Simulation summary

With r2SCAN+rVV10, we obtain for [Al(NMe2)3]2 adsorbed on hydroxylated α-Al2O3(0001), with 15.3 bridging OH per nm² (coverage 0.73 per nm², intact) a net Bader charge on the adsorbate of 0.01 e and a vacuum level shift on adsorption of 0.07 eV.